{"formula": "niobyl phosphate", "sg": "Pna2_1", "xc": "r2SCAN", "remark": "without LO-TO splitting", "highest Γ-point phonon frequency [cm^-1]": 1219}